Computed values

crystal; symmetry; system; method; remark; transverse orbital magnetoresistance Δρ/ρ (averaged over three axes, with field times mean free path at 100 T nm) [%]; transverse orbital magnetoresistance Δρ/ρ (averaged over three axes, with field times mean free path at 1000 T nm) [%]; longitudinal orbital magnetoresistance Δρ/ρ (averaged over three axes, with field times mean free path at 100 T nm) [%]; longitudinal orbital magnetoresistance Δρ/ρ (averaged over three axes, with field times mean free path at 1000 T nm) [%]
B2 MgHg; -; r2SCAN lattice parameters and atomic positions; HSE06 + Boltzmann transport with a constant mean free path; not checked against measurements; 1.5; 35; 0.83; 21
SrPd2P2; I4/mmm, no. 139; r2SCAN lattice parameters and atomic positions; PBEsol + Boltzmann transport with a constant mean free path; not checked against measurements; 0.31; 15; 0.20; 11
LaI; P63/mmc; r2SCAN structure; r²SCAN + Boltzmann transport with a constant mean free path; "not checked against measurements; the structure isn't fully relaxed; without dispersion, so weakly bound layers or chains may lie too far apart"; 3.6; 130; 1.2; 19
Ga (gallium); Cmce, no. 64; relaxed using the r2SCAN functional, a the shortest axis and b the longest; r²SCAN+SOC + Boltzmann transport with a constant mean free path; not checked against measurements; 4.8; 77; 1.7; 28
LaIrGe3; I4mm, no. 107; r2SCAN lattice parameters and atomic positions; r²SCAN + Boltzmann transport with a constant mean free path; not checked against measurements; 0.82; 29; 0.42; 11
body-centered cubic niobium; -; r2SCAN lattice parameters and atomic positions; r²SCAN+SOC + Boltzmann transport with a constant mean free path; not checked against measurements; 0.17; 9.2; 0.079; 2.9
La2Ni5B4; C2/m, no. 12; r2SCAN-relaxed structure, b < c < a; r²SCAN + Boltzmann transport with a constant mean free path; not checked against measurements; 1.2; 36; 0.56; 19
ScRh3C; Pm-3m, no. 221; r2SCAN lattice parameters and atomic positions; HSE06 + Boltzmann transport with a constant mean free path; "not checked against measurements; its Fermi surface is small, so slight doping could change this greatly"; 2.9; 140; 0.23; 1.3
Zr5Sb3S; P6_3/mcm, no. 193; r2SCAN lattice parameters and atomic positions; r²SCAN+SOC + Boltzmann transport with a constant mean free path; not checked against measurements; 4.5; 90; 1.8; 23
TaBe3; R-3m, no. 166; r2SCAN lattice parameters and atomic positions; r²SCAN+SOC + Boltzmann transport with a constant mean free path; not checked against measurements; 1.5; 51; 0.92; 26
L12 ScIr3; Pm-3m; r2SCAN structure; HSE06 + Boltzmann transport with a constant mean free path; not checked against measurements; 0.78; 27; 0.45; 9.1
CaAuBi; P6_3mc, no. 186; r2SCAN lattice parameters and atomic positions; PBEsol + Boltzmann transport with a constant mean free path; "not checked against measurements; without dispersion, so weakly bound layers or chains may lie too far apart"; 6.5; 170; 2.5; 26
marcasite-type nickel diantimonide; -; r²SCAN geometry, c < a < b setting; HSE06 + Boltzmann transport with a constant mean free path; not checked against measurements; 1.3; 41; 0.61; 15
CuAl2-type dimolybdenum boride; -; r2SCAN lattice parameters and atomic positions; r²SCAN+SOC + Boltzmann transport with a constant mean free path; "not checked against measurements; the lattice has imaginary phonons at 295 K in one or more functionals"; 1.6; 43; 0.67; 14
AuCu3-type LaTl3; -; r2SCAN lattice parameters and atomic positions; LAK + Boltzmann transport with a constant mean free path; not checked against measurements; 3.9; 62; 2.2; 32
BaAu2Sn2; P4/nmm, no. 129; r2SCAN lattice parameters and atomic positions; r²SCAN+SOC + Boltzmann transport with a constant mean free path; not checked against measurements; 2.9; 64; 1.3; 17